r2SCAN+D3(BJ)-ATM predicts that Cd2HgSe2Te (Cm) has a volume of 31 Å³/atom.
PBE0 predicts that a neutral Te-site vacancy (V_Te) (site 1 of 7) in Mg₂Hg₅Te₇ (magnesium mercury telluride) (Cm) (42-atom supercell) (remark: doubtful: the result may have an error that comes from the set-up or the analysis) has a computed maximum gap around the Fermi energy of 0.960 eV and a computed E_LUMO − E_HOMO of 0.960 eV.
HSE06 hybrid DFT gives CaY₂TiP₄ (calcium yttrium titanium phosphide) (P2/m) a computed E_gap of 0.0 eV.
r2SCAN meta-GGA predicts that Re₃Ru intermetallic (Imm2) has a lattice parameter a of 2.739 angstrom, a length of lattice vector b of 8.795 angstrom, a c-axis lattice parameter of 4.782 angstrom, a ρ of 19.02 g/cm^3, an avg. NN distance r_NN of 2.689 angstrom and a minimum interatomic distance of 2.686 angstrom.
HSE06 hybrid DFT gives Sb substituting for Te (next to 4 Hg) in CdHg4Se2Te3 (F222) (1 in 9) a computed E_LUMO − E_HOMO of 0.000 eV.
HSE06 hybrid DFT gives a (110) slab of MgCo₅Ga₄ intermetallic (P4/mmm) (8.1 Å thick) an average DOS within approximately ±0.2 eV of the Fermi level of 0.166 states/eV per atom and a degree of spin polarisation around E_F of 34.64 %.
vdW-DF-cx predicts that AgAl₃ intermetallic (Pmmn) has a computed E_gap of 0.0 eV.
DFT-LDA gives a neutral Te vacancy (site 2 of 2) in Sc8Ge3BiTe4 (R-3m) (32-atom cell) an average DOS within approximately ±0.4 eV of the Fermi level of 0.412 states/eV per atom.